According to r²SCAN, intermetallic TaNiGa (F-43m, no. 216) has a harmonic mean of the directional hole effective masses of 0.221 mₑ.
According to r²SCAN, C2H6Cd (P21/c, no. 14) (remark: doubtful) has a harmonic mean of the directional hole effective masses of 1.694 mₑ.
At the LDA level, hexagonal BaF2 (at 12 GPa) shows a harmonic mean of the directional hole effective masses of 1.830 mₑ.
According to r²SCAN, the magnesium tin oxide MgSn3O4 (I4mm, no. 107) has a harmonic mean of the directional hole effective masses of 1.571 mₑ.
According to vdW-DF-cx, Cu3KLiNaP2 (R3m, no. 160) has a harmonic mean of the directional hole effective masses of 0.191 mₑ.
According to GGA-PBEsol, As4Ga4SZn (R3m, no. 160) has a harmonic mean of the directional hole effective masses of 0.105 mₑ.
According to TM, the barium lanthanum oxide Ba2La2O5 (P4/mmm, no. 123) (remark: doubtful) has a harmonic mean of the directional hole effective masses of 1.028 mₑ.
At the HSE12s level, the cesium mercury thallium chloride CsHgTlCl6 (P312, no. 149) (remark: doubtful) shows a harmonic mean of the directional hole effective masses of 4.673 mₑ.